| formula | symmetry | case | method | remark | result |
|---|---|---|---|---|---|
| isolated system of one neutral germanium atom and one neutral iridium atom | - | lowest electronic state found, the interaction energy over the bare nuclei's repulsion | scalar-relativistic r2SCAN | not checked against measurements; lacks spin-orbit coupling, which matters here | screening function (1.6 Å apart) 0.000281; screening function (1.8 Å apart) -7.58e-05; screening function (2 Å apart) -0.000240 |
| AlN(0001), with NH2 on three in four of the top Al atoms and NH3 on the rest | - | surface N atom (bonded to 2 H and Al, and to Zr of the adsorbate; accepting an H bond from N, donating an H bond to Cl, donating an H bond to N; level with the adsorbate-free surface's top heavy atom; one of 3 alike) beside intact adsorbed ZrCl4, coverage 1.00 per nm² | r2SCAN ΔSCF on r2SCAN+rVV10 geometries | its lab check passed, but had no case like this; the slab has an unscreened polarization field; the slab's own field lowers the top's lines by roughly 0.55 eV against the substrate's | core-level N 1s binding energy (from the vacuum level of the adsorbate-free surface, calibrated to one measured line) 401.50 eV; core-level N 1s binding-energy shift (relative to the substrate's own line) 0.80 eV; initial-state part of the N 1s shift (relative to the substrate's own line) 0.13 eV |
| 2H-MoSe2 | - | S at the Se position (SSe) | DD-RSH-CAM | - | only stable charge 0.00 e |
| pristine Cu(111) | - | tetrakis(dimethylamido)hafnium adsorbed on a full inhibitor layer of 3-hexyne (bound by hexyne → C6H9* + ½ H2; 2.7 per nm²), 1.48 nm² cell, gas at 10 Pa | transition-state theory on optB88-vdW//r2SCAN+rVV10 | not checked against measurements; with estimated vibrations | log10 of the equilibrium fractional coverage by the intact molecule, ignoring reactions (250 °C) -8.0 |
| aqueous reaction Si(CH3)3-CH3 + H2O (Si–C cleavage, low-k organosilicate cluster model) | - | 3 further explicit waters, in pure water, dissociative path | DLPNO-CCSD(T)/CBS//B3LYP-D4 plus ωB97M-V/SMD solvation | this method missed its lab check; no saddle was found, so a constrained structure stands in for it | Gibbs energy of the second transition state relative to the separated reactants (Si-O forms and H transfer, 25 °C) 225.4 kJ/mol |
| gas-phase reaction InMe2(OtBu) → InMe2(OH) + Me2C=CH2 | - | - | r2SCAN-D4//PBE0-D3(BJ) | not checked against measurements | reaction enthalpy at 298 K 61.0 kJ/mol |
| orthorhombic Lu3Ru | Pnma, orthorhombic | r2SCAN structure, axes c < a < b | HSE06 + Boltzmann transport with a constant mean free path | the same calculation in r2SCAN missed its lab check | ordinary weak-field Hall coefficient at 295 K (negative if electron-like) (field along a) -7.07 ×10⁻¹⁰ m³/C; ordinary weak-field Hall coefficient at 295 K (negative if electron-like) (field along b) -20.9 ×10⁻¹⁰ m³/C; ordinary weak-field Hall coefficient at 295 K (negative if electron-like) (field along c) -3.82 ×10⁻¹⁰ m³/C; ordinary weak-field Hall coefficient at 295 K (negative if electron-like) (averaged over directions) -10.6 ×10⁻¹⁰ m³/C |
| gaseous Rh(allyl)(CO)3 | - | name: (allyl)tricarbonylrhodium | PBE0-D3(BJ)//ωB97X-D3(BJ) | not checked against measurements | vertical ionization energy 8.00 eV; adiabatic ionization energy 7.44 eV; adiabatic electron affinity (the anion is rearranged) 0.81 eV; anion vertical detachment energy (the anion is rearranged) 1.69 eV |
| InGaZnO4 in the amorphous phase | - | Ga atom (bonded to 4 O at 1.81 to 1.91 Å), defect-free, quenched sample 8 | LAK on r2SCAN geometries | such values missed their lab check; a learned potential made the glass | quadrupole coupling C_Q of ⁷¹Ga -19.4 MHz |
| gaseous InMe3(NCMe) | - | name: (acetonitrile)trimethylindium | binary-encounter-Bethe (BEB) theory on Hartree-Fock orbitals with an ωB97M-V threshold | not checked against measurements | peak total electron-impact ionization cross section 20.1 Å²; electron energy at the peak of the ionization cross section 74 eV |
| t-HfO2 (100) slab in vacuum (P42/nmc, 8 cation layers) | - | indexed on a 3.6 × 3.6 × 5.2 Å cell, with 3 × (O replaced by 2 F) on each face per 37 Å² cell | r2SCAN+rVV10 | not checked against measurements; it may have no barrier to the lower form; only metastable | mean bond length of F bound to 1 cation (at the face with the lower vacuum level) 1.88 Å; mean Bader charge of F bound to 1 cation (at the face with the lower vacuum level) -0.64 e; mean bond length of F bound to 2 cations (at the face with the lower vacuum level) 2.14 Å; mean Bader charge of F bound to 2 cations (at the face with the lower vacuum level) -0.75 e; mean bond length of O bound to 3 cations (at the face with the lower vacuum level) 2.04 Å; mean Bader charge of O bound to 3 cations (at the face with the lower vacuum level) -1.29 e |
| amorphous InZnO_x (In/Zn = 5/1) | - | In atom (bonded to 5 O at 2.10 to 2.29 Å), defect-free, quenched sample 2 | DFT-r2SCAN | such values missed their lab check, which had only other elements; a learned potential made the glass | quadrupole coupling C_Q of ¹¹⁵In -148 MHz; field-gradient asymmetry η 0.69 |
| polar Pca2₁ ZrO2 containing La on 12.5% of cation sites together with compensating O-site vacancies on 3.12% of O sites | - | (001) film at 0% biaxial strain, one quasi-random Zr28La4O62 cell | DFT-r2SCAN | not checked against measurements; the polar phase is strongly distorted | mean static permittivity (at fixed strain) 30.6; static permittivity normal to the film (at fixed strain) 36.0; mean optical permittivity 4.91; static permittivity along the long axis a (at fixed strain) 24.1; static permittivity along b (at fixed strain) 31.8; static permittivity along the polar axis c (at fixed strain) 36.0 |
| aqueous oxidation of the Si-As bond of SiH2(OH)-AsH2 (a cluster model of arsenic-doped silicon) by H2O2 | - | 3 further explicit waters, etchant at 1 mol/L, multistep oxidation | LC-ωPBE-D3(BJ)/SMD//B3LYP-D4 | this method missed its lab check; in ωB97M-V/SMD it lies below a neighboring minimum, so is no barrier from that side | Gibbs energy of the first transition state relative to the separated reactants (Si-O forms and H transfer, 25 °C) 67.7 kJ/mol |
| reaction MoCp(CO)2(NO)* + H* → Mo(CO)2(NO)* + CpH* on Mo(321) | - | - | optB88-vdW//rev-vdW-DF2 | this method puts whole depositions too far uphill | reaction energy (each species adsorbed separately) 0.45 eV |
| an antiparallel bilayer of SnS2 on GaS in AbbA CbA stacking | - | sites lettered from the bottom, anions in capitals, strained to a common lattice | HSE06-D3(BJ) on r2SCAN+rVV10 geometries | not checked against measurements | electrostatic potential step (vacuum above minus below) -4.3 mV |